r2SCAN+SOC predicts that MgPt2In [I4/mmm] has a formation enthalpy of -0.71 eV per atom.
LC-ωPBE predicts that RbK2ReO4 [I-4] (+1.6% biaxial strain in the (001) plane) has a V/N of 19.8 Å³ per atom.